[GGA-PBEsol] HfTe2, neutral Te vacancy in a sheet, 36-atom cell: E_vac − E_F = 4.61 eV
[DFT-LDA] (001)-oriented Co₂Ni₃ surface (space group Immm, orthorhombic), slab thickness = 12.2 Å: E_vac − E_F = 4.31 eV
[GGA-PBE] FeB4 (space group Pnnm), (010) surface, 5.3 Å film: E_vac − E_F = 5.88 eV
[GGA-PBE] (101)-oriented Fe₂B surface (space group I4/mcm, tetragonal), slab thickness = 4.8 Å: E_vac − E_F = 3.97 eV [lab value: Fe2B (I4/mcm): work function = 3.3 eV]
[GGA-PBE] (112̄0)-oriented ScInN₂ surface (space group R3̄m, rhombohedral), slab thickness = 4.9 Å: E_vac − E_F = 4.15 eV
[GGA-PBE] (112̄0)-oriented TaNbC₂ surface (space group P6̄m2, hexagonal), slab thickness = 9.1 Å: E_vac − E_F = 3.90 eV
[GGA-PBEsol] (101̄0)-oriented GaInN₂ surface (space group R3̄m, rhombohedral), slab thickness = 5.4 Å: E_vac − E_F = 4.47 eV
[PBE+D3(BJ)] CeLaTeI₂ (space group R3m, rhombohedral), 2D sheet, 1-layer: E_vac − E_F = 3.81 eV
[BLYP+D3(BJ)] (001)-oriented cubic SrSi₂ surface, slab thickness = 8.1 Å: E_vac − E_F = 2.82 eV
[GGA-PBEsol] (110)-oriented MoReS₂Te₂ surface (space group Imm2, orthorhombic), slab thickness = 5.0 Å: E_vac − E_F = 4.77 eV
[revPBE] (001)-oriented CrB-type CaSi surface, slab thickness = 11.7 Å: E_vac − E_F = 3.21 eV
[GGA-PBE] AuAg, (11-20) film, about 9 Å thick ({110} on the underlying cubic axes), with Hg for the outermost Ag: E_vac − E_F = 4.46 eV
[GGA-PBE] (0001)-oriented C40 NbSi₂ surface, slab thickness = 4.4 Å: E_vac − E_F = 4.35 eV [lab value: NbSi2 (P6222): work function = 4.19 eV (298 K)]
[GGA-PBEsol] (112̄0)-oriented CuPt-ordered Ga₂AsSb surface, slab thickness = 6.3 Å: E_vac − E_F = 4.81 eV
[DFT-LDA] (100)-oriented YMnAl surface (space group P4/nmm, tetragonal), slab thickness = 8.4 Å: E_vac − E_F = 3.40 eV
[GGA-PBEsol] (100)-oriented PtBi₂ surface (space group I4/mmm, tetragonal), slab thickness = 6.8 Å: E_vac − E_F = 4.38 eV